Computed values

We ran r2SCAN+rVV10 on the hafnium telluride HfTe4 (space group No. 124) (remark: metallic, and in good metals electrons carry most of the heat) and found that its Wiedemann–Franz estimate of the electron thermal conductivity in r2SCAN at 300 K is 9.3 W/(m K), its B/G ratio is 1.29, its longitudinal sound velocity is 3.01 km/s, its transverse sound velocity is 1.86 km/s, its average sound velocity is 2.05 km/s, its Debye temperature is 193 K and its glass limit of κ_lat is 0.38 W/(m K).

When the yttrium zirconium nitride YZr4N4 (space group No. 87) is calculated with DFT-r2SCAN (remark: metallic, and in good metals electrons carry most of the heat), the electronic part of the thermal conductivity at 300 K derived from the electrical resistivity via the W–F law is 23 W/(m K), the B/G ratio is 1.57, the longitudinal sound velocity is 7.40 km/s, the transverse sound velocity is 4.34 km/s, the average sound velocity is 4.81 km/s, the Debye temperature is 594 K and the glass limit of κ_lat is 1.5 W/(m K).

We ran DFT-r2SCAN on Ni2ZrSb (space group P63/mmc) (remark: metallic, and in good metals electrons carry most of the heat) and found that its electronic part of the thermal conductivity at 300 K derived from the electrical resistivity via the W–F law is 13 W/(m K), its B/G ratio is 2.33, its longitudinal sound velocity is 5.36 km/s, its transverse sound velocity is 2.80 km/s, its average sound velocity is 3.13 km/s, its Debye temperature is 371 K and its glass limit of κ_lat is 0.97 W/(m K).

We ran DFT-r2SCAN on Sc6Al2ON (space group Fm-3m) (remark: metallic, and in good metals electrons carry most of the heat) and found that its electronic part of the thermal conductivity at 300 K derived from the electrical resistivity via the W–F law is 27 W/(m K), its B/G ratio is 1.30, its longitudinal sound velocity is 8.08 km/s, its transverse sound velocity is 4.98 km/s, its average sound velocity is 5.49 km/s, its Debye temperature is 638 K and its glass limit of κ_lat is 1.5 W/(m K).